Calculated properties

crystal; space group; case; functional; remark; result
Se₁₀Sn₂TaTi₂; P3m1; arsenic replacing selenium (site 9 of 10), 1 in 30; rVV10; -; density of states within about 0.4 eV of the Fermi level 0.448 states/eV per atom
AgBiF4; I41md; (110) surface, 10.8 Å film; HSE06 hybrid DFT; doubtful: it includes the strain energy of another functional's geometry; surface energy 0.19 J/m2
Ba₂PPd₆Si; R-3m; neutral silicon antisite on the palladium site, 30-atom cell; DFT (PBEsol); -; density of states within about 0.4 eV of the Fermi level 0.382 states/eV per atom
BeLiN(001) slab; P2₁/c; 11.8 Å film; HSE06 hybrid DFT; -; ionization potential 5.69 eV
Rb2ReI6; Fm-3m; -; DFT-LDA; not the ground state; magnetic moment 0.33 μB/atom
PuOs2Si2; I4/mmm; (100) surface, 4.1 Å film; DFT-LDA; doubtful; magnetic moment 0.83 μB/atom
Mo3ReS5Se3; Cm; -; r2SCAN meta-GGA; -; density of states within about 0.4 eV of the Fermi level 0.248 states/eV per atom
GeLa₅Sn₂; Pbam; -; PET-OMat-S (machine-learned potential); -; formation energy -0.72 eV/atom
AlTi₂(10-10) slab; P6₃/mmc; 11.7 Å film; r2SCAN meta-GGA; -; surface energy 2.40 J/m2
Ru5Pt3; C2/m; -; SOGGA11; -; calculated band gap 0.00 eV
KBiTe2; R-3m; (11-20) surface, 6.8 Å film; DFT (PBEsol); -; ionization potential 4.28 eV
GeLaNRu₂; Cmcm; -; DFT (PBEsol); -; "density of states within about 0.2 eV of the Fermi level 0.468 states/eV per atom; shear modulus (Hill average) 71.00 GPa; Young's modulus (Hill average) 188.0 GPa; Poisson's ratio (Hill average) 0.324; longitudinal speed of sound in a polycrystal 5.532 km/s; transverse speed of sound in a polycrystal 2.822 km/s"